Calculated properties

DFT-r2SCAN predicts that near-interfacial V_O defect with one F atom added, a-HfO2 on a-Al2O3 (within non-crystalline HfO2, 0.9 Å from interface no. 1) (remark: one site in one model; not checked against measurements) has a binding energy with respect to atomic F (positive = exothermic binding) at EF = EC of amorphous HfO2 of 5.42 eV.

HISS predicts that a Ge dangling bond (backed by three Si) with added F near the interface of SiO2 on relaxed Si0.75Ge0.25(001) (depth in Si0.75Ge0.25 = 0.6 Å, relative to interface 2) (remark: one site in one model; the site was built around H, so may be tight; a lower structure may be missing; not checked against measurements) has a F binding energy at fixed charge state q = 0 (free-atom reference, positive = bound) of 4.84 eV, a fluorine binding energy referenced to the free atom (Fermi energy at the Si0.75Ge0.25 valence-band maximum, positive if favourable) of 4.84 eV, a F binding energy relative to the gas-phase atom (positive when bound, EF midway between the VBM and CBM of Si0.75Ge0.25) of 4.83 eV and an Eb vs. free F atom (EF = Ec of Si0.75Ge0.25, > 0 if bound) of 4.20 eV.

HISS gives a dangling bond on a Ge atom back-bonded to three Ge atoms, with F added, near the interface between GeO2 and Ge(001) (z = 1.4 Å into Ge, with z = 0 at interface 2) (remark: one site in one model; the site was built around H, so may be tight; a lower structure may be missing; not checked against measurements) a F binding energy at fixed charge state q = 0 (free-atom reference, positive = bound) of 4.26 eV, an energy required to remove F as a free atom with EF at the top of the Ge valence band of 4.26 eV, a binding energy Eb with respect to a free F atom (EF at Ge mid-gap, Eb > 0 if bound) of 4.15 eV and an energy required to remove F as a free atom with EF at the bottom of the Ge conduction band of 3.69 eV.

DFT-HSE06 gives a nitrogen dangling bond with three Ga neighbours plus an added F atom, near the interface of Si3N4 grown on the polar faces of GaN (distance from interface 2 1.1 Å, within GaN, (000-1) N-face in contact with Si3N4) (remark: one site in one model; the site was built around H, so may be tight; a lower structure may be missing; the passivant doesn't stay bonded at the defect; the defect moves or rebonds away from this site; not checked against measurements) a F binding energy at fixed charge state q = -1 (free-atom reference, positive = bound) of 2.12 eV and an Eb vs. free F atom (EF = Ec of GaN, > 0 if bound) of 3.38 eV.

HISS predicts that an O dangling bond (backed by one Si) with added F near the interface of SiO2 on the polar faces of 4H-SiC (d = 3.3 Å into a-SiO2 from interface 1, 4H-SiC(0001) Si face / a-SiO2) (remark: one site in one model; the site was built around H, so may be tight; a lower structure may be missing; the passivant doesn't stay bonded at the defect; the defect moves or rebonds away from this site; a nearby site is lower; a lower state of another sort isn't counted; its depth differs with its charge; not checked against measurements) has a F binding energy at fixed charge state q = 0 (free-atom reference, positive = bound) of 4.87 eV.

HISS predicts that an N vacancy with added F near the interface of HfO2 on GaN(0001) (1.5 Å into the GaN from interface 1, the Ga face, (0001), of GaN against HfO2) (remark: one site in one model; the defect moves or rebonds away from this site; includes a wider rearrangement of the stack; its depth differs with its charge; not checked against measurements) has an Eb vs. free F atom (EF = Ec of GaN, > 0 if bound) of 4.20 eV.

DFT-r2SCAN gives N on O's site with added F near the interface of amorphous Al2O3 on amorphous InGaZnO4 (2.5 Å into the amorphous InGaZnO4 from interface 1) (remark: one site in one model; not checked against measurements) a F binding energy at fixed charge state q = -1 (free-atom reference, positive = bound) of 3.41 eV.

DFT-HSE06 gives the nitrogen vacancy with added fluorine near the interface between Si3N4 and (001) silicon (within non-crystalline Si3N4, 3.7 Å from interface no. 1) (remark: one site in one model; not checked against measurements) a F binding energy at fixed charge state q = +1 (free-atom reference, positive = bound) of 3.90 eV, a F binding energy at fixed charge state q = 0 (free-atom reference, positive = bound) of 5.16 eV, an energy required to remove F as a free atom with EF at the top of the Si valence band of 4.95 eV, a binding energy Eb with respect to a free F atom (EF at Si mid-gap, Eb > 0 if bound) of 5.12 eV and an energy required to remove F as a free atom with EF at the bottom of the Si conduction band of 4.78 eV.

DFT-HSE06 predicts that near-interfacial V_O defect with one F atom added, a-HfO2 on a-SiO2 (within non-crystalline SiO2, 0.8 Å from interface no. 1) (remark: one site in one model; not checked against measurements) has a F binding energy at fixed charge state q = +1 (free-atom reference, positive = bound) of 6.23 eV, an energy released on binding a free F atom, with the Fermi level at mid-gap of amorphous HfO2 of 4.91 eV and a binding energy with respect to atomic F (positive = exothermic binding) at EF = EC of amorphous HfO2 of 2.13 eV.

DFT-HSE06 predicts that an As vacancy with added F near the interface of Al2O3 on As-terminated GaAs(001) (0.7 Å into the GaAs from interface 1, the upper As-terminated (001) face of GaAs against Al2O3) (remark: one site in one model; the defect moves or rebonds away from this site; includes a wider rearrangement of the stack; its depth differs with its charge; not checked against measurements) has a F binding energy at fixed charge state q = +1 (free-atom reference, positive = bound) of 5.57 eV, a F binding energy at fixed charge state q = 0 (free-atom reference, positive = bound) of 6.54 eV and a fluorine binding energy referenced to the free atom (Fermi energy at the GaAs valence-band maximum, positive if favourable) of 6.54 eV.

HISS predicts that an interfacial N dangling bond backed by two Ga and one Al, with F added, in Si3N4 on the polar faces of Al0.25Ga0.75N (distance from interface 2 1.1 Å, within Al0.25Ga0.75N, (000-1) N-face in contact with Si3N4) (remark: one site in one model; the site was built around H, so may be tight; a lower structure may be missing; a nearby site is lower; a lower state of another sort isn't counted; not checked against measurements) has a F binding energy at fixed charge state q = 0 (free-atom reference, positive = bound) of 2.51 eV and a fluorine binding energy referenced to the free atom (Fermi energy at the Al0.25Ga0.75N valence-band maximum, positive if favourable) of 2.51 eV.